Simulation summary

With DFT-PBEsol, we obtain for Mg2CoRhGa3 (Cm) (1 + 1 superlattice) a ΔH_f of -0.4 eV per atom.